Computed values

| Formula | Space group | System | expt. | Functional | Calculated E$_g$ (direct) [eV] |
|---|---|---|---|---|---|
| PdF2-type nickel difluoride | Pa$\bar{3}$, #205 | ++−− spin pattern | NiF2 (P42/mnm): band gap 9.0 eV | OFR2 | 2.046 |
| Sn$_4$CaSrO$_{10}$ | P1, #1 | - | - | HSE06 | 3.517 |